{"formula": "jadeite (NaAlSi2O6)", "sg": "C2/c", "experiment": "size of the birefringence = 0.013 (jadeite, at 589 nm), refractive index = 1.66 (jadeite, at 589 nm, mean value)", "xc": "r²SCAN, of the electrons alone, at long wavelengths", "birefringence": 0.015, "refractive index": 1.652}
{"formula": "CuCd2GaTe4", "sg": "I-42m", "xc": "r²SCAN, of the electrons alone, at long wavelengths", "birefringence": 0.032, "refractive index": 3.078}
{"formula": "γ-CuMoO4", "xc": "HSE06, on the structure from r²SCAN+U, of the electrons alone, at long wavelengths", "birefringence": 0.311, "refractive index": 2.096}
{"formula": "NaErMo2O8", "sg": "I-4", "xc": "r²SCANh, of the electrons alone, at long wavelengths", "birefringence": 0.008, "refractive index": 1.956}
{"formula": "sulvanite-type Cu3TaTe4", "xc": "HSEsol, of the electrons alone, at long wavelengths", "birefringence": 0.000, "refractive index": 2.791}
{"formula": "La4Ga2O9", "sg": "P21/c", "xc": "HSE06, of the electrons alone, at long wavelengths", "birefringence": 0.018, "refractive index": 1.874}
{"formula": "ZnBeO2", "sg": "I-42d", "xc": "r²SCANh, of the electrons alone, at long wavelengths", "birefringence": 0.018, "refractive index": 1.853}
{"formula": "SnO2", "sg": "P3121", "experiment": "SnO2 (cassiterite, P42/mnm): size of the birefringence = 0.096 (at 589 nm, mean value, natural mineral); SnO2 (rutile, P42/mnm): refractive index = 2 (approximate)", "xc": "HSE06, of the electrons alone, at long wavelengths", "birefringence": 0.030, "refractive index": 1.719}
{"formula": "BaW3O10", "sg": "P21/c", "xc": "r²SCANh, of the electrons alone, at long wavelengths", "birefringence": 0.164, "refractive index": 1.967}
{"formula": "Mg3ZnO4", "sg": "Cm", "xc": "r²SCAN, of the electrons alone, at long wavelengths", "birefringence": 0.023, "refractive index": 1.759}
{"formula": "Cs2ZrO3", "sg": "Cmcm", "xc": "PBE0, of the electrons alone, at long wavelengths", "birefringence": 0.056, "refractive index": 1.785}
{"formula": "CaHgO2", "sg": "R-3m", "xc": "r²SCAN0, of the electrons alone, at long wavelengths", "birefringence": 0.239, "refractive index": 1.882}